Calculated properties

Mg₃Y₄Bi (space group No. 166); r2SCAN+SOC (remark: doubtful: it includes the strain energy of another functional's geometry); formation energy from the elements -0.29 eV atom⁻¹